First-principles data

orthorhombic intermetallic ScAg2Zn (space group Cmcm, no. 63) / WC / mean density of states in a window of roughly ±0.2 eV centred on E_F 0.604 states/eV per atom